Compound  Symmetry  Functional  Result  measured
Hg4TeSe2S  No. 121  r2SCAN+rVV10  density 7.90 g/cm³; energy above competing phases 30 meV/atom; cohesive energy 1.94 eV/atom; states at Fermi level 0.01 per eV per atom  -
MnWSb7B7F64  No. 35  r2SCAN+rVV10  density 3.86 g/cm³; energy above competing phases 69 meV/atom; cohesive energy 4.30 eV/atom  -
Ga2Ru2Th  No. 70  r2SCAN  density 10.16 g/cm³; cohesive energy 5.40 eV/atom; states at Fermi level 0.307 per eV per atom  -
Sc2ZrMoN4  Pmmn  r2SCAN  density 6.31 g/cm³; energy above competing phases -28 meV/atom; cohesive energy 6.59 eV/atom  -
BiAl2Sb  No. 122  r2SCAN+rVV10  density 5.24 g/cm³; energy above competing phases 14 meV/atom; cohesive energy 3.31 eV/atom  -
Ru4Ir6Sb11Te9  P1  r2SCAN+rVV10  density 10.04 g/cm³; energy above competing phases 65 meV/atom; cohesive energy 4.57 eV/atom; states at Fermi level 0.15 per eV per atom  -
Mg34LaB70  No. 175  r2SCAN  density 2.80 g/cm³; energy above competing phases 38 meV/atom; cohesive energy 4.89 eV/atom; states at Fermi level 0.22 per eV per atom  -
famatinite-type Cu3AsSe4  -  r2SCAN  density 5.64 g/cm³; energy above competing phases -8 meV/atom; cohesive energy 3.28 eV/atom; states at Fermi level 0.25 per eV per atom  density 5.74 g/cm³ (298 K, pycnometric)
KInO2F2  No. 131  r2SCAN  density 4.66 g/cm³; energy above competing phases 306 meV/atom; cohesive energy 3.66 eV/atom  -
LaCa3N3  No. 194  r2SCAN  density 3.81 g/cm³; energy above competing phases 83 meV/atom; cohesive energy 4.55 eV/atom  -
Ni2Pd5  P-3  r2SCAN  density 11.00 g/cm³; energy above competing phases 12 meV/atom; cohesive energy 4.27 eV/atom; states at Fermi level 0.69 per eV per atom  -
Ti2Zn3Se3S4  No. 147  r2SCAN  density 3.95 g/cm³; energy above competing phases 72 meV/atom; cohesive energy 3.86 eV/atom  -
Al14Ca2Sr10O32Te  No. 82  r2SCAN  density 3.52 g/cm³; energy above competing phases 18 meV/atom; cohesive energy 6.05 eV/atom  -
ZrCo2Ge  No. 62  r2SCAN  density 8.11 g/cm³; energy above competing phases 161 meV/atom; cohesive energy 5.11 eV/atom; states at Fermi level 0.36 per eV per atom  -
Al2ZnW  No. 139  r2SCAN  density 8.63 g/cm³; energy above competing phases -17 meV/atom; cohesive energy 4.31 eV/atom; states at Fermi level 0.07 per eV per atom  -
Au2CdO4  No. 88  r2SCAN+rVV10  density 10.81 g/cm³; energy above competing phases -132 meV/atom; cohesive energy 3.54 eV/atom  -
Ge2MoN4  No. 194  r2SCAN  density 6.14 g/cm³; energy above competing phases 10 meV/atom; cohesive energy 4.99 eV/atom  -
CaLu3CuAu3Si4  P63/mmc  r2SCAN  density 9.43 g/cm³; energy above competing phases 25 meV/atom; cohesive energy 4.74 eV/atom; states at Fermi level 0.21 per eV per atom  -
Re2VTi3O  No. 227  r2SCAN  density 10.02 g/cm³; cohesive energy 6.28 eV/atom; states at Fermi level 0.362 per eV per atom  -
GeS  Pm  r2SCAN+rVV10  density 4.15 g/cm³; energy above competing phases 40 meV/atom; cohesive energy 3.83 eV/atom  GeS (Pnma): cohesive energy 715 kJ/mol (heats of formation); GeS (amorphous): density 3.31 g/cm³
Hf12TlC8Sb8  R-3m  r2SCAN  density 9.49 g/cm³; energy above competing phases 2 meV/atom; cohesive energy 6.30 eV/atom; states at Fermi level 0.23 per eV per atom  -
Ir8MgBa7F48  No. 1  r2SCAN  density 6.24 g/cm³; energy above competing phases 23 meV/atom; cohesive energy 4.47 eV/atom  -
WYB4  No. 55  r2SCAN+rVV10  density 8.29 g/cm³; energy above competing phases -44 meV/atom; cohesive energy 6.97 eV/atom  -
Zn2KH5  No. 62  r2SCAN  density 2.51 g/cm³; energy above competing phases 19 meV/atom; cohesive energy 2.07 eV/atom  -
V5BaTl3O15  No. 2  r2SCAN+rVV10  density 5.24 g/cm³; energy above competing phases 29 meV/atom; cohesive energy 5.57 eV/atom  -
IrRu7La3BaB8  No. 2  r2SCAN  density 8.33 g/cm³; energy above competing phases 24 meV/atom; cohesive energy 6.28 eV/atom; states at Fermi level 0.44 per eV per atom  -
PtGe  No. 194  revTPSS  density 13.17 g/cm³; states at Fermi level 0.43 per eV per atom  -
Ta7Ba8O24  No. 164  r2SCAN  density 8.30 g/cm³; energy above competing phases 13 meV/atom; cohesive energy 6.85 eV/atom; states at Fermi level 0.11 per eV per atom  -
FeMn2LiO6  No. 12  r2SCAN+U  density 4.17 g/cm³  -
Cd4Hf3B4  No. 164  r2SCAN  density 10.30 g/cm³; cohesive energy 4.97 eV/atom; states at Fermi level 0.252 per eV per atom  -
IrAl2  Fm-3m  r2SCAN  density 8.16 g/cm³; energy above competing phases 103 meV/atom; cohesive energy 5.55 eV/atom; states at Fermi level 0.39 per eV per atom  -
Ag3NbPo4  No. 215  r2SCAN+rVV10  density 7.77 g/cm³; cohesive energy 3.28 eV/atom  -